Compound  Symmetry  System  Method  Remark  Result
forsterite (magnesium orthosilicate)  -  +1.5% uniaxial deformation along [100], cell otherwise fixed  PET-MAD-S 1.6 (machine-learned potential)  -  energy relative to the unstrained cell 1.411 meV/atom; uniaxial stress, positive in tension 2.871 GPa
3R-MoSSe  -  under biaxial strain of -3% in the (0001) plane, other dimensions fixed  optB88-vdW  -  energy relative to the unstrained cell 28.28 meV/atom; mean in-plane stress, positive in tension -8.090 GPa
germanium monoselenide (GeSe)  -  two-dimensional structure, in-plane strain: +1%, biaxial  PBE  -  energy relative to the unstrained cell 1.073 meV/atom; mean in-plane stress, positive in tension 0.396 N/m
Ba₂HfS₄  I4/mmm  under biaxial strain of +0.75% in the (100) plane  PET-MAD-S 1.6 (machine-learned potential)  -  energy relative to the unstrained cell 1.260 meV/atom; mean in-plane stress, positive in tension 0.973 GPa
InGa2AlSb4  R3m  -3% uniaxial strain along [11-20], other dimensions held  PBEsol  -  energy relative to the unstrained cell 8.049 meV/atom; uniaxial stress, positive in tension -2.868 GPa
KScO2  R-3m  -0.8% biaxial strain in the (0001) plane  MACE-MPA-0 (machine-learned potential)  -  energy relative to the unstrained cell 1.611 meV/atom; mean in-plane stress, positive in tension -2.303 GPa
Na₂BiSbO₆  R3  under biaxial strain of +1% in the (0001) plane  r2SCAN  -  energy relative to the unstrained cell 2.040 meV/atom; mean in-plane stress, positive in tension 2.579 GPa
MgNi₃O₄  R3̄m  under biaxial strain of -1.2% in the (112̄0) plane  PET-OMat-S (machine-learned potential)  -  energy relative to the unstrained cell 2.661 meV/atom; mean in-plane stress, positive in tension -3.867 GPa
PdPtGe  Pm  under biaxial strain of -0.8% in the (010) plane  PET-OMAD-S (machine-learned potential)  -  energy relative to the unstrained cell 0.456 meV/atom; mean in-plane stress, positive in tension -0.676 GPa
InFe₃O₆  R3  under biaxial strain of -2% in the (0001) plane  PBEsol  doubtful  energy relative to the unstrained cell 9.444 meV/atom
MnFe₂CoB₂  Cm  under biaxial strain of -1.6% in the (001) plane  SevenNet-0 (machine-learned potential)  -  energy relative to the unstrained cell 4.961 meV/atom; mean in-plane stress, positive in tension -5.764 GPa
GeSSe  P3m1  +0.5% axial strain in the [11̄00] direction  PBE+D3  -  energy relative to the unstrained cell 0.191 meV/atom; uniaxial stress, positive in tension 0.578 GPa